Computed values

| compound | case | functional | remark | result |
|---|---|---|---|---|
| CH3OH* + I* → CH3O* + HI* on Mo(110) predosed to 5.3 I per nm² | periodic surface cell of 1.12 square nanometres | r2SCAN+rVV10//rev-vdW-DF2 | the same calculation in rev-vdW-DF2 missed its lab check on clean surfaces' barriers; the layer rearranges into a higher form than its reference, and a lower one may exist | E_act vs. separately adsorbed reactants 1.56 eV; ETS − E(separately adsorbed products) 0.81 eV; transition-state energy relative to that on the clean surface, both referenced to the gas phase 1.23 eV |
| a-InZnO (In:Zn = 1:2) | In atom (bonded to 6 O; 3.08 Å from the defect) at interstitial H (charge -1; as H on metal; nearest metals Zn at 1.6 Å, In at 2.2 Å, Zn at 2.4 Å, In at 3.1 Å and Zn at 3.1 Å) | LAK on r2SCAN geometries | such values missed their lab check, which had only other elements; a learned potential made the glass; usually not the lowest form at this charge | indium-115 quadrupolar coupling C_Q 191 MHz |
| hydroxyl-terminated α-Al2O3(0001) at a bridging OH coverage of 15.3 nm⁻² | N atom (in a molecule with no bond to the surface; bonded to C and W; one of 2 alike) of intact adsorbed W(NtBu)2(NMe2)2, 0.73 nm⁻² coverage | HSE06 ΔSCF on r2SCAN+rVV10 geometries | its lab check passed, but had no case like this | N 1s core-level binding energy (CLBE, from the surface's pre-adsorption vacuum level, aligned to one measured peak) 401.53 eV |
| CH2C(CH2)NH* → CH2C(CH2)N* + H* on η2-CuAl(001) (Al/Cu-terminated, axis convention b < c < a) | - | rev-vdW-DF2 | this method missed its lab check | reaction barrier measured from the adsorbed reactant 1.70 eV |
| amorphous In-Ga-Zn oxide (In:Ga:Zn = 2:3:1) | In atom (bonded to 6 O; 3.63 Å from the defect) at an O vacancy (charge +2; the missing O was bonded to 2 In and 1 Ga; nearest metals In at 2.1 Å, In at 2.4 Å, Ga at 2.8 Å, Ga at 3.1 Å and Zn at 3.3 Å) | r²SCAN | not checked against measurements; a learned potential made the glass; includes a lasting rearrangement of the glass; without the cell's charged background, about 0.2 eV higher per unit of positive charge; with the core hole its sign may differ | initial-state indium 1s core-electron binding energy minus its mean value in the film without defects 0.32 eV; defect-induced initial-state shift in the In 1s binding energy of the same atom -0.15 eV |
| amorphous oxide with a metal composition of In:Ga:Zn = 3:2:1 | O atom (bonded to 1 In and 2 Ga; 3.75 Å from the defect) at an O vacancy holding two H (charge 0; as two H on metals; the missing O was bonded to 1 In and 2 Ga; nearest metals Ga at 2.1 Å, In at 2.1 Å, Ga at 2.4 Å, Ga at 3.2 Å and In at 3.7 Å) | HSE06 on r2SCAN geometries | such values missed their lab check; a learned potential made the glass | NQCC C_Q for ¹⁷O 6.17 MHz |
| hydroxylated wurtzite ZnO(0001) (5.6 bridging OH/nm²) | surface Zn atom (bonded to 3 O, and to Cl of the adsorbate; 1.4 Å below the adsorbate-free surface's top heavy atom; Zn-O 1.95 to 1.97 Å, Zn-adsorbate Cl 2.44 Å) beside intact adsorbed HfCl4, 0.92 nm⁻² coverage | r2SCAN ΔSCF on r2SCAN+rVV10 geometries | its lab check passed, but had no case like this; the slab has an unscreened polarization field; a bond of the surface opens | relaxation contribution to the Zn 2p3/2 chemical shift with respect to the substrate peak -0.01 eV |
| the reaction SiHCl3* → SiHCl2* + Cl* on Si-terminated CoSi2(111) precovered with 9.0 Cl per nm² | 1.12 nm² cell | harmonic transition-state theory on RPBE//rev-vdW-DF2 | the surface itself rearranges; the barrier may be too high, as the path starts above the reactants' lowest state; the saddle has no imaginary mode on a rigid slab; may include a further rebuilding of the surface; the saddle is mainly another motion than the bond's breaking; the reactant is unbound in this method, so this means little | log10(k1/s⁻¹), forward step, T = 200 °C -43.0; log10(k1/s⁻¹), forward step, T = 300 °C -33.4; log10(k1/s⁻¹), forward step, T = 400 °C -26.6 |
| CHCCHCC* → CHCC* + CHC* over CoAl(110) terminated by Al and Co, O precoverage 6.6 nm⁻² | periodic surface cell of 0.91 square nanometres | harmonic transition-state theory on optB88-vdW//rev-vdW-DF2 | the same calculation in rev-vdW-DF2 missed its lab check on clean surfaces' barriers; the layer rearranges into a higher form than its reference, and a lower one may exist; the barrier may be far too high, as the top wasn't joined to the reactant; no saddle, as the path falls straight to the products | log10(k1/s⁻¹), forward step, T = 200 °C 0.4; log10(k1/s⁻¹), forward step, T = 300 °C 2.8; log10(k1/s⁻¹), forward step, T = 400 °C 4.5; log10 of the backward rate constant in site⁻¹ s⁻¹ at 300 °C and unit coverages -1.6 |
| zircon-type ZrSiO4 | silicon-site vacancy (VSi), charge 0, spin 1, about C1 symmetry, nucleus: O with 1 Si at 1.64 Å and 2 Zr at 2.17 to 2.24 Å, 2.65 Å from the atom with the most spin | r2SCAN on HSE06 geometries | a lower, rearranged state exists; the state is in doubt | nuclear quadrupole coupling constant of ¹⁷O -2.25 MHz; atomic spin population (Voronoi partitioning) 0.024 electrons |
| SiH3N(CH3)2(ads) → SiH2N(CH3)2(ads) + H(ads) on NbSi2(10-12) (Si termination, Si precoverage 13.7 nm⁻²) | periodic surface cell of 1.53 square nanometres | RPBE//rev-vdW-DF2 | the layer has a lower arrangement that the search missed; the barrier may be too high, as the path starts above the reactants' lowest state | apparent activation barrier, referenced to the gas-phase reactant 0.78 eV |
| initially bare TiN(100), then modified (added Cl: 1.4 per nm²) | recoil ejection of TiCl from the surface, kick along the outward normal to the group TiCl as a whole, which has 5 Ti-N bonds to the surface and whose Ti lies 2.35 Å below the highest atom, 0.71 nm² cell at 0 K, one trajectory after a recoil of 8.739 eV | r2SCAN molecular dynamics | - | net potential-energy increase ΔEp after 13.2 fs 0.93 eV; net potential-energy increase ΔEp after 24.17 fs 2.28 eV; net potential-energy increase ΔEp after 38.94 fs 4.28 eV; net potential-energy increase ΔEp after 58.43 fs 5.63 eV; net potential-energy increase ΔEp after 80.88 fs 6.73 eV; net potential-energy increase ΔEp after 111.76 fs 7.36 eV |